DFT results

With r2SCAN+rVV10, we obtain for Pb2GeI6 in R-3m a directionally averaged hole effective mass (harmonic mean) of 1.312 m_e, a G_VRH of 8.01 GPa, a Young's modulus E in the Hill approximation of 20.46 GPa and a Poisson's ratio (Voigt–Reuss–Hill average) of 0.278.